Computed values

- rock-salt MgO, (111) film at +2% biaxial strain, space group R-3m, pseudocubic axes a ≤ b ≤ c: r2SCAN+rVV10 (remark: not checked against measurements) lattice parameter a 4.233 angstrom, lattice parameter b 4.233 angstrom, unit cell parameter c 4.233 angstrom, volume per f.u. 18.96 Å^3, maximum lattice angle deviation from 90° 1.0 °
- Ruddlesden-Popper Sr4Ti3O10 with 1 Al for Ti and 1 Nb for Ti in 2 formula units, lowest arrangement found, stress-free, space group C2/m, the ideal Ruddlesden-Popper cell's axes a ≤ b: DFT-LDA (remark: not checked against measurements; its symmetry isn't settled) lattice parameter a 3.846 angstrom, lattice parameter b 3.846 angstrom, unit cell parameter c 27.805 angstrom, volume per f.u. 205.68 Å^3, ⟨B–X–B⟩ angle (B = octahedral cation, X = bridging anion) 177.2 °
- Y2Au2Sn [P42/mnm]: r2SCAN meta-GGA lattice parameter a 7.874 angstrom, unit-cell parameter c 7.528 angstrom
- HfO2:Er (Pca2₁, 6.25% cation-site substitution, 1.56% of O sites vacant for charge balance), (111) film at +2% biaxial strain, one quasi-random Hf30Er2O63 cell: DFT-LDA (remark: not checked against measurements) lattice parameter a 5.231 angstrom, lattice constant b 5.033 angstrom, c lattice parameter 5.059 angstrom
- ZrO2:Co (Pca2₁, 3.12% cation-site substitution, 1.56% of O sites vacant for charge balance), stress-free, one quasi-random Zr31CoO63 cell: r2SCAN+rVV10 (remark: not checked against measurements) lattice parameter a 5.262 angstrom, lattice constant b 5.058 angstrom, c lattice parameter 5.092 angstrom
- Lu-doped layered hexagonal GaN (16.7% of cation sites, layers held flat), stress-free, one quasi-random Ga40Lu8N48 cell: DFT (PBEsol) (remark: not checked against measurements) lattice parameter a 3.411 angstrom, c lattice parameter 4.681 angstrom
- Cu [Fm-3m], under a constant hydrostatic pressure of 4 GPa: r2SCAN meta-GGA lattice parameter a 3.546 angstrom [measured: Cu (fcc, Fm-3m) at ambient pressure: a = 3.61 Å (298 K)]
- wurtzite ZnO alloyed with Mg at 25% of cation sites, with Mg filling contiguous (0001) planes in turn, stress-free, Zn36Mg12O48 cell: HSE06 hybrid DFT (remark: not checked against measurements) lattice parameter a 3.257 angstrom, c lattice parameter 5.184 angstrom